## AgPb4Se4S4 [No. 160]
RPBE results
ΔH_f: -0.07 eV atom⁻¹

## InAlNAs [No. 160]
optB88-vdW results
remark: doubtful
density of states N(E) averaged over approximately E_F ± 0.2 eV: 0.278 states/eV per atom
average electron speed at the Fermi level: 7.023 10⁵ m/s

## GaAlPSb [Pmm2]
DFT (PBEsol) results
cell length a: 4.090 Å
b-axis lattice constant: 4.095 Å
lattice constant c: 5.811 Å
calculated density: 4.255 g/cm3
avg. NN distance r_NN: 2.463 Å

## CrTaO4 [No. 65], (001) plane strained biaxially by -3%
MACE-MPA-0 (machine-learned potential) results
remark: without LO-TO splitting
highest phonon wavenumber at q = 0 (without LO–TO splitting): 864 1/cm

## Cd5STe4 [R3m], +0.8% uniaxial strain along [11-20]
DFT (PBEsol) results
cell length a: 4.496 Å
lattice constant c: 55.03 Å
calculated density: 5.679 g/cm3
avg. NN distance r_NN: 2.723 Å
shortest Te nearest-neighbour distance: 2.786 Å
maximum first-shell Te–neighbour separation r_max: 2.814 Å

## AgCu2Ti [No. 216]
DFT-LDA results
ΔH_f: 0.03 eV atom⁻¹

## orthorhombic NiGe [No. 62]
DFT (PBE) results
density of states N(E) averaged over approximately E_F ± 0.2 eV: 0.277 states/eV per atom

## BiAlO3 [R3m], +2.4% biaxial strain in the (0001) plane
DFT-LDA results
calculated VBM–CBM gap: 2.47 eV

## cotunnite-type SrH2 [No. 62]
DFT (PBEsol) results
total (electronic + ionic) dielectric constant: 10.0

## Hf3Si5C4Ge4 [P3m1], at 5 GPa
r2SCAN meta-GGA results
density of states N(E) averaged over approximately E_F ± 0.4 eV: 0.201 states/eV per atom

## Ga3TeSeS, sheet, +1.5% biaxial strain in its plane
PBE0@PBE results
calculated lowest direct band-gap energy E_dir: 3.018 eV

## Ru2CoNi [P2/m]
SevenNet-l3i5 (machine-learned potential) results
shear modulus (VRH average): 70.03 GPa
E_VRH: 190.5 GPa
Poisson's ratio (Voigt–Reuss–Hill average): 0.360
polycrystalline longitudinal elastic wave velocity v_l: 5.530 km s⁻¹
aggregate shear-wave velocity V_S: 2.583 km s⁻¹
θ_D from the mean sound velocity: 371.6 K

## CuInP2Se6 [No. 163]
PBE+D3(BJ) results
cell length a: 6.357 Å
lattice constant c: 12.99 Å
calculated density: 5.216 g/cm3
avg. NN distance r_NN: 2.314 Å
shortest Se nearest-neighbour distance: 2.212 Å
maximum first-shell Se–neighbour separation r_max: 2.212 Å
measured: a = 6.395 Å (trigonal)

## ordered Hf0.5Zr0.5O2 [No. 115], uniaxial [110] strain of +2%
HSE06@PBE results
calculated lowest direct band-gap energy E_dir: 6.175 eV

## β-Fe2PO5 [No. 141], uniaxial [110] strain of -0.5%
DFT (PBEsol) results
total magnetic moment per atom: 0.00 Bohr magnetons per atom

## GeSb2Te4 [No. 166], under biaxial strain of +1% in the (0001) plane, other dimensions fixed
WC results
remark: doubtful
density of states N(E) averaged over approximately E_F ± 0.2 eV: 0.341 states/eV per atom

## SmMn2Si2 [I4/mmm], -2% biaxial strain in the (001) plane
MACE-MPA-0 (machine-learned potential) results
lowest zone-center optical phonon frequency (negative if imaginary): 148.5 1/cm

## YSc2AlN4 [No. 119], uniaxial [100] strain of +1.5%
SevenNet-0+D3(BJ) (machine-learned potential) results
volume per atom: 11.7 Å3/atom

## Sr3Ru2SnO9 [No. 65], (001) plane strained biaxially by -1.5%
DFT (PBE) results
cell length a: 5.605 Å
b-axis lattice constant: 16.79 Å
lattice constant c: 4.052 Å
calculated density: 6.338 g/cm3
avg. NN distance r_NN: 2.138 Å
shortest Sn nearest-neighbour distance: 2.021 Å

## ZrSe2 [No. 225]
DFT (PBEsol) results
calculated density: 6.010 g/cm3
avg. NN distance r_NN: 2.817 Å
cell length a: 6.506 Å
⟨d_NN⟩ (Se site, 4-fold coordination): 2.817 Å
measured: ZrSe2 (P-3m1): density 5.47 g/cm³

## TiSiO4 [No. 82]
rigid-ion Morse (force field) results
B_0: 109 GPa

## CaCdSbI [Pmm2], at 1 GPa
HSE06@PBE results
calculated VBM–CBM gap: 1.78 eV

## Rb3Bi [No. 225], at 2 gigapascals
HSE06 hybrid DFT results
calculated VBM–CBM gap: 1.04 eV

## Na2RbS3 [No. 38]
DFT (PBE) results
hole eff. mass (directional harmonic avg.): 1.946 m0